Task: estimate the ωB97X-D3(BJ) result for the protonolysis reaction In(CH₃)₃(g) + CH₃SH(g) → In(CH₃S)(CH₃)₂(g) + CH₄(g).
Answer: In-S distance (new bond, first product) 2.38 angstrom, BO_Mayer(In–S) of the new bond in product 1 1.05, Hirshfeld partial charge on the In atom of the first product 0.56 e, r(H–C) for the bond formed in the second product 1.10 angstrom and H–C Mayer bond order in the second product (new bond) 1.00